| crystal | symmetry | case | method | result |
|---|---|---|---|---|
| monoclinic N$_4$Yb$_4$Zr | C2/m | H$_{\mathrm{i}}$ defect | r²SCAN | binding energy of one added H atom 1.36 eV; volume that one added H atom takes up -1.6 Å³; change of the cell's net moment with one H atom added -0.89 μB |
| Sr3LaAlNb4SiO14 | P21 | - | r²SCAN | electronic permittivity by r2SCAN 5.81 |
| trigonal MoNi$_2$O$_6$ | P321 | - | r2SCAN+U | volume 9.9 Å³ per atom |
| Mg15PtO16 | P42/mmc | - | r2SCAN0 | volume 9.6 Å³ per atom |
| hexagonal AsSeV$_2$ | P$\bar{6}$m2 | - | r²SCAN | shear modulus 62 GPa; Young's modulus 152 GPa |
| AgCu9Be5Si5Te20 | I-4 | - | r2SCAN+rVV10 | volume 25.0 Å³ per atom |
| LaB9 | P-3m1 | - | r2SCAN+rVV10 | shear modulus 111 GPa; Young's modulus 272 GPa |
| ZrCu2Zn3 | P6/mmm | - | r²SCAN | density 7.91 g/cm³; cohesive energy 3.22 eV/atom; states at Fermi level 0.305 per eV per atom |
| rhombohedral Be$_6$CuS$_{14}$SnZn$_6$ | R3 | - | r2SCANh | formation energy -0.95 eV per atom |
| triclinic Li$_3$NaO$_5$W(10$\bar{1}$) slab | P$\bar{1}$ | - | r²SCAN | surface energy 0.62 J/m² |
| rhombohedral O$_2$P$_2$ScYZn$_2$ | R3m | H$_{\mathrm{i}}$ defect | the study of a defect (r2SCAN, against HSE06's band edges) | defect's formation energy in mid-gap, under the growth that favours it 0.57 eV |
| monoclinic O$_3$Y | C2/m | - | r2SCAN+rVV10 | largest atomic moment 0.56 μB; magnetisation 0.00 T; lead of parallel spins over the best other order -9.9 meV per magnetic atom |
| monoclinic Br$_3$Cd$_2$Cl$_7$Tl$_6$ | Cm | - | r2SCAN+rVV10 | calculated least direct gap 2.93 eV |
| Sc3Hf2B4N3 | P63mc | (10-10) surface | r²SCAN | work function 3.29 eV |
| monoclinic CsO$_4$RbSc$_2$(010) slab | Pc | - | r2SCAN+rVV10 | ionization energy 3.85 eV |
| triclinic Al$_2$As$_4$CdIn$_2$S$_4$Zn$_3$ | P1 | - | r²SCAN | formation energy -0.69 eV per atom |